{"formula": "Nb diffusion along the Σ7 (21-30)[0001] symmetric tilt grain boundary in hcp Ru", "xc": "PBEsol", "remark": "the same calculation in r2SCAN missed its lab check", "migration barrier of the pair of substitutional Nb and a vacancy on Ru sites (along [0001]) [eV]": 2.53, "migration barrier of the pair of substitutional Nb and a vacancy on Ru sites (along [4-510]) [eV]": 3.12}